At the scalar-relativistic MP2 level, a pair of neutral Mn and Co atoms in vacuum (lowest-energy state found, with respect to the isolated atoms) (remark: not checked against measurements; less sure, as one determinant describes the pair poorly; far from CCSD(T), as second order isn't enough) shows an interaction energy (1.4 Å apart) of -0.846 eV, an interaction energy (1.5 Å apart) of -0.776 eV and an interaction energy (1.6 Å apart) of 0.413 eV.